elementary step Mo(NH<sub>2</sub>)(CO)<sub>3</sub>* → Mo(NH<sub>2</sub>)(CO)<sub>2</sub>* + CO* on the Mo/N termination of β-Mo<sub>2</sub>N(001); r2SCAN+rVV10//rev-vdW-DF2 (remark: this method puts whole depositions too far uphill; the surface itself rearranges); ΔE<sub>rxn</sub> (species adsorbed separately): -0.81 eV
the reaction Al(CH3)Cl* → AlCl* + CH3* on Al/Co-terminated CoAl(110); r2SCAN+rVV10//rev-vdW-DF2 (remark: this method puts whole depositions too far uphill; the slab's lower magnetic state isn't used); ΔE<sub>rxn</sub> (species adsorbed separately): -0.37 eV
elementary step C<sub>2</sub>H<sub>2</sub>* + * → CHC* + H* on Ir(211); r2SCAN+rVV10//rev-vdW-DF2 (remark: not checked against measurements); ΔE<sub>rxn</sub> (species adsorbed separately): -0.43 eV
CHOH_ads → HCO_ads + H_ads on silicon-terminated tetragonal MoSi<sub>2</sub>(112); rev-vdW-DF2 (remark: not checked against measurements; the surface itself rearranges); ΔE<sub>rxn</sub> (species adsorbed separately): -0.58 eV
the reaction SiClF2* → SiClF* + F* on Co/Si-terminated CoSi(100); rev-vdW-DF2 (remark: not checked against measurements); ΔE<sub>rxn</sub> (species adsorbed separately): 0.58 eV
bare Mo(110), reaction MoO2Cl2 → MoO2Cl* + Cl* at a full inhibitor layer of acetylacetone (enol) (bound by Hacac → C5H7O2* + ½ H2; 3.3 per nm²), 1.54 nm² cell; optB88-vdW//r2SCAN+rVV10 (remark: not checked against measurements); reaction energy before product desorption, relative to the separated reactants: 0.44 eV
otherwise H-covered Ge(110), reaction SiH3* + H* → SiH2* + H2(g) (elimination from an adsorbed fragment; the group's H leaves with the other site's H) at two bonded surface atoms (Ge-SiH3 and Ge-H), 1.36 nm² cell; r2SCAN+rVV10 (remark: not checked against measurements); E<sub>rxn</sub> to the isolated products, best site sampled: 1.56 eV
otherwise Cl-passivated Si(001)-2×1 surface, reaction H* + H* → H2(g) (recombinative desorption) at the two atoms of one dimer (Si-H and Si-H), in-plane supercell area 2.36 nm²; HSE06-D3(BJ)//r2SCAN+rVV10 (remark: not checked against measurements); energy change of reaction, final state = separated products: 2.25 eV; ΔE<sub>r</sub> to the adsorbed product state, prior to desorption: 2.13 eV; desorption energy of the gas-phase product: 0.12 eV
reaction Rh(acac)(CO)2* → Rh(CH3C(O)CC(CH3)O)(CO)2* + H* on Al/Rh-terminated RhAl(110), acac: acetylacetonate; r2SCAN+rVV10//rev-vdW-DF2 (remark: this method puts whole depositions too far uphill); ΔE<sub>rxn</sub> (species adsorbed separately): -0.24 eV
bare Ru(0001) surface, reaction Ru(cymene)(chd) → Ru(cymene)* + chd* (Ru(cymene)(chd) = (1,3-cyclohexadiene)(p-cymene)ruthenium) at a full inhibitor layer of (dimethylamino)trimethylsilane (bound by SiMe3(NMe2) → SiC5H14N* + ½ H2; 1.9 per nm²), less one molecule per cell,, in-plane cell area 1.57 nm²; rev-vdW-DF2//r2SCAN+rVV10 (remark: not checked against measurements); reaction energy before product desorption, relative to the separated reactants: -1.36 eV
amorphous HfO2 with 6.7 F per nm², etch step *HfF4 + *O + HF(g) + H2O(g) → *HfF4-F + *O-H + H2O(g) (HF splitting its H-F bond over HfF4 and O, with H2O as the proton's relay), at a site where one Hf atom starts bonded to O at 1.96, O at 2.03, O at 2.03, F at 2.16, F at 2.18, F at 2.25, F at 2.43 Å, 1.19 nm² cell; RPBE//r2SCAN+rVV10 (remark: not checked against measurements; one patch of a glass that a learned potential made; one site of one small amorphous model; other bonds change too; the product isn't quite the equation's; the surface is metastable, as it has a lower form); net reaction energy including product desorption, relative to the separated reactants: -0.87 eV; reaction energy with products still adsorbed, relative to the separated reactants: -1.11 eV; desorption energy of the volatile product: 0.24 eV
bare Cu(111) surface, reaction [C2H3O2]* + Hf(NEtMe)4 → NEtMe* + [C2H3O2]Hf(NEtMe)3* (Hf(NEtMe)4 = tetrakis(ethylmethylamido)hafnium) at a full inhibitor layer of acetic acid (bound by AcOH → C2H3O2* + ½ H2; 6.7 per nm²), less one molecule per cell,, in-plane cell area 1.48 nm²; rev-vdW-DF2//r2SCAN+rVV10 (remark: not checked against measurements; a product has no bond to the surface, and might desorb); reaction energy before product desorption, relative to the separated reactants: -1.00 eV